orthorhombic ZrTaSi2Te2 (Imma) by SevenNet-l3i5 (machine-learned potential) (remark: doubtful: it includes the strain energy of another functional's geometry) → energy of mixing from TaSiTe and ZrSiTe in the P4/nmm structure 17.38 meV/atom